DFT results

An In atom (with a share of the trapped electrons; neighbours O at 2.11, 2.18, 2.18 and 2.46 Å; nearest metal In at 2.84 Å; 4.25 Å from the defect) at interstitial H (charge -1; as a hydroxyl; nearest metals Zn at 2.4 Å, Zn at 2.5 Å, In at 2.6 Å, Zn at 3.0 Å and Ga at 3.4 Å) in amorphous InGaZnO4 was studied in LAK ΔSCF on r2SCAN geometries (remark: not checked against measurements; a learned potential made the glass; metals trap two of the electrons, and in HSE06 such forms are almost never as stable as charge +1; without the cell's charged background, about 0.2 eV higher per unit of positive charge), where its core-electron binding energy shift ΔCEBE of In 3d from the In mean in the defect-free film equals -0.46 eV.